DFT results

| Crystal | Symmetry | Case | Functional | Remark | Result |
|---|---|---|---|---|---|
| Hf2TiSi3C6 | Cm | - | mBJ | doubtful | hole eff. mass (directional harmonic avg.) 1.313 mₑ |
| In3GaSe3S | Cm | two-dimensional crystal, 1 ML | r2SCAN+D4 | doubtful | hole eff. mass (directional harmonic avg.) 6.261 mₑ |
| ordered Ga0.2Al0.8As | Imm2 | - | DFT-PBE | - | hole eff. mass (directional harmonic avg.) 0.210 mₑ |
| CsRbTeSe4 | Cm | - | MS2 | doubtful | hole eff. mass (directional harmonic avg.) 0.786 mₑ |
| SnSi4C5 | Imm2 | - | GFN1-xTB (tight binding) | doubtful | hole eff. mass (directional harmonic avg.) 0.832 mₑ |
| AlCl3 | C2/m | two-dimensional crystal, 1 ML | r2SCAN+D3(BJ) | doubtful | hole eff. mass (directional harmonic avg.) 1.910 mₑ |
| InAl2Ga3N6 | P1 | - | DFT-PBEsol | - | hole eff. mass (directional harmonic avg.) 0.506 mₑ; alloy formation enthalpy from the R3 parent compounds InGa5N6 and InAl5N6 1.363 meV/atom |
| WMoSeTe3 | P2_1/m | - | r2SCAN+rVV10 | - | hole eff. mass (directional harmonic avg.) 1.453 mₑ |
| Mg2HfTiO6 | R3m | - | DFT-PBEsol | - | hole eff. mass (directional harmonic avg.) 1.629 mₑ |
| ordered Zn0.25Cd0.75Se | I-42m | two-dimensional crystal, 2-layer slab | PBE+D3(BJ) | - | hole eff. mass (directional harmonic avg.) 0.554 mₑ |
| ordered GaTe0.5Se0.5 | P-3m1 | - | PBE+D3(BJ) | - | hole eff. mass (directional harmonic avg.) 0.134 mₑ |
| Cd3Zn3S4Se2 | P3m1 | - | DFT (LDA) | - | hole eff. mass (directional harmonic avg.) 0.283 mₑ |
| Rb2SnBr3Cl3 | Fmm2 | - | DFT-PBEsol | doubtful | hole eff. mass (directional harmonic avg.) 1.224 mₑ |
| CsScMoWO8 | P3m1 | - | DFT-PBE | doubtful | hole eff. mass (directional harmonic avg.) 3.385 mₑ |
| CaFCl | P3m1 | two-dimensional crystal, 1 ML | rVV10 | - | hole eff. mass (directional harmonic avg.) 1.459 mₑ |
| TiGe2O6 | C2 | - | DFT-PBEsol | doubtful | hole eff. mass (directional harmonic avg.) 3.846 mₑ |
| Zn8Se2Te3S3 | Pm | - | DFT-PBE | - | hole eff. mass (directional harmonic avg.) 0.238 mₑ; alloy formation enthalpy from the R3m parent compounds Zn4SeTe3 and Zn4SeS3 32.34 meV/atom |
| Al2ClF5 | I4/mmm | - | DFT (r2SCAN) | doubtful | hole eff. mass (directional harmonic avg.) 1.796 mₑ |
| BiBr3 | C2/m | two-dimensional crystal, 2-layer slab | PBEsol+D3(BJ) | doubtful | hole eff. mass (directional harmonic avg.) 3.958 mₑ |
| SnSi3C4 | R3m | - | DFT-PBE | - | hole eff. mass (directional harmonic avg.) 0.556 mₑ; Hill-averaged shear modulus GH 142.7 GPa; Hill Young's modulus EH 339.3 GPa; stiffness matrix element C11 393.6 GPa; stiffness matrix element C12 83.45 GPa |
| HfZrSn3S5Se5 | P3m1 | - | PBE+D3(BJ) | - | hole eff. mass (directional harmonic avg.) 0.337 mₑ; alloy formation enthalpy from the P3m1 parent compounds Zr2Sn3S5Se5 and Hf2Sn3S5Se5 0.877 meV/atom |
| BaSrZrSnO6 | I-4 | - | DFT-PBE | doubtful | hole eff. mass (directional harmonic avg.) 2.435 mₑ |
| Cs2PO3F | Pnma | - | LAK | doubtful | hole eff. mass (directional harmonic avg.) 6.687 mₑ |
| ordered CdTe0.25S0.75 | P-43m | - | PBEsol+D3(BJ) | - | hole eff. mass (directional harmonic avg.) 0.234 mₑ; Hill-averaged shear modulus GH 13.75 GPa; Hill Young's modulus EH 38.30 GPa; alloy formation enthalpy from the F-43m parent compounds CdTe and CdS 28.68 meV/atom; Poisson's ratio (Hill) 0.393; aggregate compressional wave velocity VP 3.843 km s⁻¹ |